LDA predicts that KIrS2 (space group R3m) has a lowest optical phonon frequency at Γ (imaginary shown as negative) of 119.6 cm-1.
PBEsol predicts that zinc metatitanate (space group P-1) ((001) plane strained biaxially by +2%, remaining dimensions unchanged) has a lowest optical phonon frequency at Γ (imaginary shown as negative) of 50.50 cm-1, a relative permittivity ε_r (electronic contribution, averaged over directions) of 3.999 and a n_avg (long-wavelength limit, mean over directions) of 2.000.
r2SCAN gives dimagnesium tricarbide (space group Pnnm) (under biaxial strain of -2.4% in the (001) plane) a lowest optical phonon frequency at Γ (imaginary shown as negative) of 107.5 cm-1, a relative permittivity ε_r (electronic contribution, averaged over directions) of 5.184 and a n_avg (long-wavelength limit, mean over directions) of 2.277.
r2SCAN predicts that CsHO (space group Cmc2_1) (under biaxial strain of -3% in the (001) plane) has a lowest optical phonon frequency at Γ (imaginary shown as negative) of 61.09 cm-1, a relative permittivity ε_r (electronic contribution, averaged over directions) of 2.816 and a n_avg (long-wavelength limit, mean over directions) of 1.678.
rVV10 gives HfMo4Se9Te (space group P3m1) a lowest optical phonon frequency at Γ (imaginary shown as negative) of 14.12 cm-1.
r2SCAN gives MgIn2SnO6 (space group R3) (+1% axial strain in the [1-100] direction) a lowest optical phonon frequency at Γ (imaginary shown as negative) of 138.6 cm-1, a relative permittivity ε_r (electronic contribution, averaged over directions) of 4.030 and a n_avg (long-wavelength limit, mean over directions) of 2.007.
WC predicts that perovskite Ti3AlC (under biaxial strain of -1.2% in the (001) plane) has a lowest optical phonon frequency at Γ (imaginary shown as negative) of 227.1 cm-1.
HSE06 gives stannic selenide (space group I-42d) (-4.5% axial strain in the [110] direction) a lowest optical phonon frequency at Γ (imaginary shown as negative) of 40.34 cm-1.
HSE06 gives Ba3HfZrTiO9 (space group P3m1) a lowest optical phonon frequency at Γ (imaginary shown as negative) of 85.31 cm-1.
r2SCAN predicts that MgRh2NiC (space group P4/mmm) ((110) plane strained biaxially by -2.4%, remaining dimensions unchanged) has a lowest optical phonon frequency at Γ (imaginary shown as negative) of 67.90 cm-1.
vdW-DF-cx gives CsNaS (space group P-6m2) a lowest optical phonon frequency at Γ (imaginary shown as negative) of 76.75 cm-1.
PBEsol gives Cu3Au-type ZrPt3 (under biaxial strain of -0.75% in the (001) plane) a lowest optical phonon frequency at Γ (imaginary shown as negative) of 115.0 cm-1.
PET-OMat-S (machine-learned potential) predicts that BAl2PAs2 (space group Immm) has a lowest optical phonon frequency at Γ (imaginary shown as negative) of -491.7 cm-1.
PBEsol gives Hf2V2N3 (space group Imm2) a lowest optical phonon frequency at Γ (imaginary shown as negative) of 129.0 cm-1, a λ of 0.719 and a mean free path l_e of conduction electrons at 300 K of 2.128 nm.
PET-OMAD-S (machine-learned potential) gives ZrTi2Al4 (space group I4/mmm) a lowest optical phonon frequency at Γ (imaginary shown as negative) of 133.5 cm-1.
PBEsol predicts that AgInCl4 (space group I-4) (3 GPa) has a lowest optical phonon frequency at Γ (imaginary shown as negative) of 34.80 cm-1, a relative permittivity ε_r (electronic contribution, averaged over directions) of 3.796 and a n_avg (long-wavelength limit, mean over directions) of 1.948.